DFT results

neutral P atom interacting with a neutral Xe atom in vacuum, lowest state found, impact parameter b = 0, vs. E$_{cm}$
functional: scalar-relativistic CCSD(T)
remark: not checked against measurements
apsis of the collision at 1 eV: 2.730 Å
apsis of the collision at 3 eV: 2.135 Å
apsis of the collision at 10 eV: 1.755 Å
apsis of the collision at 30 eV: 1.460 Å
apsis of the collision at 100 eV: 1.130 Å
apsis of the collision at 300 eV: 0.832 Å

Gd- and Ta-codoped o-Hf$_{0.5}$Zr$_{0.5}$O$_2$ (Pca2₁), Gd at 6.25% and Ta at 6.25% of the cation sublattice, fully relaxed, single Hf$_{14}$Zr$_{14}$Gd$_2$Ta$_2$O$_{64}$ SQS
functional: HSE06 hybrid DFT
mean strain-clamped static permittivity, electronic plus ionic: 23.6
static dielectric constant along the long a axis at fixed strain: 20.3
static dielectric constant along b at fixed strain: 25.9
static dielectric constant along the polar c axis at fixed strain: 24.6

O interstitial in amorphous In-Ga-O (In:Ga = 3:1), charge -1, with O bonded to Ga at 1.91 Å, Ga at 2.07 Å, Ga at 2.11 Å, In at 2.55 Å
functional: r2SCAN meta-GGA
remark: a learned potential made the glass
Bader charge of that O: -1.15 e

Y- and Ta-codoped o-ZrO$_2$ (Pca2₁), Y at 6.25% and Ta at 6.25% of the cation sublattice, in-plane cell vectors of the polar phase's (001) plane scaled by -2% biaxial strain, own orientation of lowest energy, one special quasi-random Zr$_{28}$Y$_2$Ta$_2$O$_{64}$ cell
functional: DFT (PBEsol)
remark: not checked against measurements
energy relative to the polar orthorhombic Pca2_1 film: -21.9 meV per formula unit

the gas-phase dissociative electron attachment e⁻ + AlFCl2 → AlCl2⁻ + F
functional: r2SCAN-D4//ωB97X-D3(BJ)
remark: not checked against measurements
minimum energy thermochemically required for the reaction at 0 K: 4.37 eV

O vacancy near the interface of SiO$_2$ on Si-strained Si$_{0.5}$Ge$_{0.5}$(001), 2.7 Å deep in amorphous SiO$_2$ from interface 1, site coordinated to 2 Si, E$_F$ = 0 measured from the Si$_{0.5}$Ge$_{0.5}$ VBM, molecular O$_2$ reference
functional: HISS
remark: one site in one model; not converged with the cell's size; not checked against measurements
defect formation energy in charge state +2: 9.85 eV

zirconium nitride in Fm$\bar{3}$m, #225, zinc dopant on a nitrogen site
functional: PBEsol on r2SCAN geometries
remark: not checked against measurements
solution energy of Zn relative to bulk Zn and N$_2$: 6.63 eV

amorphous InGaZnO$_4$ with a low mass density of 5.53 g cm⁻³, O atom (bonded to 4 In; 3.92 Å from the defect) at an O vacancy (charge 0; the missing O was bonded to 2 In and 1 Ga; nearest metals Ga at 1.2 Å, In at 1.8 Å, In at 2.6 Å, Ga at 3.3 Å and Zn at 3.6 Å)
functional: HSE06 on r2SCAN geometries
remark: such values missed their lab check; a learned potential made the glass
C_Q(¹⁷O): -2.03 MHz

amorphous Al$_2$O$_3$ with 7.2 OH/nm², reaction Mo(MeCp)(CO)2(NO) → Mo(MeCp)(CO)(NO)* + CO (Mo(MeCp)(CO)2(NO) = dicarbonyl(methylcyclopentadienyl)(nitrosyl)molybdenum) at a full inhibitor layer of acetic acid (bound by AcOH + OH* → C2H3O2* + H2O; 5.4 per nm²), less one molecule per cell,, simulation cell cross-section 1.11 nm²
functional: r2SCAN+rVV10
remark: one patch of a glass that a learned potential made; the reference layer relaxed to a lower form; the slab has a lower form
Bader atomic charge of the O atom taking part in the reaction, at the transition state: -1.68 e
Bader atomic charge of the Mo atom taking part in the reaction, at the transition state: 1.58 e
Bader atomic charge of the C atom taking part in the reaction, at the transition state: 1.01 e

an O vacancy with added 2 H near the interface of amorphous HfO2 on monolayer WSe2, 2.0 Å into the amorphous HfO2 from interface 1
functional: HSE06+D3(BJ)
remark: one site in one model; the passivant doesn't stay bonded at the defect
total spin moment in charge state +4: 0.00 μ_B

an O vacancy in amorphous In-Zn oxide (In:Zn = 1:2), 156-atom sample no. 5
functional: HISS + transition-state theory with r2SCAN prefactors
remark: a learned potential made the glass; not checked against measurements
base-10 logarithm of the defect diffusivity in cm²/s at 100 °C in the +2 charge state: -18.8
base-10 logarithm of the defect diffusivity in cm²/s at 200 °C in the +2 charge state: -15.0
base-10 logarithm of the defect diffusivity in cm²/s at 300 °C in the +2 charge state: -12.5
base-10 logarithm of the defect diffusivity in cm²/s at 400 °C in the +2 charge state: -10.8

free-standing (011) slab of polar orthorhombic (Pca21) ZrO$_2$ with 8 cation layers, polarization axis c, -3% applied biaxial strain, 1 OH⁻ bound to the positively poled surface and as many H⁺ to the negatively poled one per 36 Å² cell
functional: PBEsol on r2SCAN+rVV10 geometries
remark: not checked against measurements; it may have no barrier to the lower form; sensitive to the arrangement of H; only metastable
E$_{vac}$(P+ face) − E$_{vac}$(P− face): 0.86 eV

Al–Ge co-doped polar o-phase HfO$_2$ (Pca2_1) with Al on 12.5% and Ge on 6.25% of cation sites, compensated by vacancies on 3.12% of O sites, fully relaxed, single Hf$_{26}$Al$_4$Ge$_2$O$_{62}$ SQS
functional: r2SCAN+rVV10
remark: the polar phase is strongly distorted
mean Born dynamical charge of Al: 3.40 e
mean Born dynamical charge of Hf: 5.09 e
mean Born dynamical charge of Ge: 3.92 e
mean Born dynamical charge of O: -2.48 e

amorphous In-Ga-Zn oxide (In:Ga:Zn = 2:3:1), O atom (bonded to 1 In and 2 Ga at 1.88 to 2.17 Å), defect-free, quenched sample 2
functional: r2SCAN with semicore states
remark: such values missed their lab check; a learned potential made the glass
C_Q(¹⁷O): 4.85 MHz

clean W(110), reaction MoF6 → MoF4* + F* + F* (in which further bonds part too), in-plane cell area 1.13 nm², pressure of the gas 10 Pa
functional: transition-state theory on rev-vdW-DF2//r2SCAN+rVV10
remark: this method missed its lab check on sticking probabilities; a higher saddle may lie on the way; a structure isn't fully relaxed; its electronic state is in doubt; other bonds change too; the saddle may be that of another motion; with estimated vibrations
Arrhenius activation energy of the reaction from the adsorbed state at 250 °C: 0.01 eV
log10 of the forward rate constant from the adsorbed state (s⁻¹) at 250 °C: 12.4
log10 of the back-reaction rate constant in s⁻¹ at 250 °C: -10.3
log10 of the reactive sticking coefficient at 250 °C: 0.0

gas-phase ligand exchange Cu(Me-amd) + BH3 → CuH + BH2N(C(CH3)(NCH3))(CH3), Me-amd: N,N'-dimethylacetamidinate
functional: PBE0-D3(BJ)//ωB97X-D3(BJ)
remark: not checked against measurements
enthalpy of reaction at 298 K: -114.6 kJ mol⁻¹